DFT results

According to rev-vdW-DF2//r2SCAN+rVV10, the removal of one surface atom as Ge(g) on O adsorbed at 17.7 per nm² on H-terminated Ge(110) (one H on each top Ge) (A = 1.36 nm² per surface cell) (remark: not checked against measurements; a rebuilt layer, which a real surface needn't reach; an upper bound) has an energy of removal at the most favourable site found, using surface ligands where any are needed of 7.49 eV.